First-principles data

crystal & space group & case & method & remark & ΔH$_{f}$ [eV atom⁻¹] & measured \\
\hline
Cs4Ga2H8ClF & I4/mmm & - & hybrid DFT (HSE06) & - & -0.54 & - \\
ZrScPd$_{16}$ & #12 & - & hybrid DFT (HSE06) & doubtful: it includes the strain energy of another functional's geometry & -0.54 & - \\
CdSiSbAs & #24 & - & DFT-LDA & doubtful: it includes the strain energy of another functional's geometry & 0.03 & - \\
Pd$_{2}$NiGe$_{4}$ & #166 & - & DFT (PBEsol) & - & -0.29 & - \\
SrRu$_{2}$GeP & #107 & - & DFT-LDA & doubtful: it includes the strain energy of another functional's geometry & -0.76 & - \\
YNi$_{2}$B$_{2}$C & #139 & - & DFT (r2SCAN) & - & -0.59 & - \\
Al$_{2}$S$_{2}$Se & #12 & - & DFT-LDA & doubtful: it includes the strain energy of another functional's geometry & -1.04 & - \\
CdPbTa$_{2}$O$_{7}$ & #74 & - & TPSS & doubtful: it includes the strain energy of another functional's geometry & -2.29 & - \\
WMoS$_{2}$Se$_{2}$ & #26 & - & rev-vdW-DF2 & - & -0.81 & - \\
Au$_{3}$InGaSb & #11 & - & MACE-MPA-0 (machine-learned potential) & - & -0.15 & - \\
AgSbSe$_{3}$ & #12 & - & DFT-LDA & doubtful: it includes the strain energy of another functional's geometry & -0.07 & - \\
SrY4Rh5 & P4/mmm & - & DFT (r2SCAN) & - & -0.75 & - \\
MgTlO$_{6}$I & #149 & - & DFT (PBEsol) & - & -0.95 & - \\
Ba$_{3}$AuAg$_{3}$ & #12 & - & hybrid DFT (HSE06) & doubtful: it includes the strain energy of another functional's geometry & -0.37 & - \\
Ba$_{2}$GeO$_{4}$ & #11 & - & DFT (r2SCAN) & - & -2.68 & - \\
HfSbTe$_{4}$ & #12 & - & vdW-DF3-opt2 & doubtful: it includes the strain energy of another functional's geometry & -0.42 & - \\
Ca$_{2}$Zn$_{3}$Ge & #26 & - & hybrid DFT (HSE06) & doubtful: it includes the strain energy of another functional's geometry & -0.39 & - \\
Nb$_{2}$W$_{4}$Mo$_{3}$ & #164 & - & DFT (PBEsol) & - & -0.05 & - \\
CoNiCu$_{4}$ & #8 & - & DFT (PBEsol) & - & 0.10 & - \\
Co4IrPtCu4Al6 & Fmm2 & - & PET-OMat-S (machine-learned potential) & - & -0.36 & - \\
In$_{2}$Sb$_{4}$TeSe$_{7}$ & #6 & - & MS1 & doubtful: it includes the strain energy of another functional's geometry & -0.22 & - \\
Cd$_{2}$Ta$_{2}$O$_{7}$ & #12 & - & DFT (r2SCAN) & - & -2.44 & - \\
Mo$_{5}$WSi$_{2}$ & #115 & - & DFT (r2SCAN) & - & -0.29 & - \\
Cs$_{2}$CdGeS$_{2}$O$_{2}$ & #5 & - & DFT (r2SCAN) & - & -1.34 & - \\
Li$_{3}$Ag$_{2}$Cu & #38 & - & DFT (PBEsol) & - & -0.09 & - \\
YScAs & #129 & - & hybrid DFT (HSE06) & doubtful: it includes the strain energy of another functional's geometry & -1.20 & - \\
Cd$_{3}$HgZnS$_{5}$ & #160 & - & hybrid DFT (HSE06) & - & -0.69 & - \\
Pd$_{2}$CuAl & #139 & - & MS0 & doubtful: it includes the strain energy of another functional's geometry & -0.72 & - \\
MoSSe & #51 & free-standing 2D crystal, number of layers: 1 & DFT-LDA & doubtful: it includes the strain energy of another functional's geometry & -0.87 & - \\
Rh$_{4}$InSn$_{6}$ & #121 & - & MACE-MPA-0 (machine-learned potential) & - & -0.40 & - \\
NaCa$_{3}$Bi$_{2}$H & #71 & - & mBEEF & doubtful: it includes the strain energy of another functional's geometry & -0.80 & - \\
TiNi & Cmcm & - & mBEEF & doubtful: it includes the strain energy of another functional's geometry & -0.44 & TiNi (CsCl type, Pm-3m): formation enthalpy = -15.9 kcal/mol (298 K) \\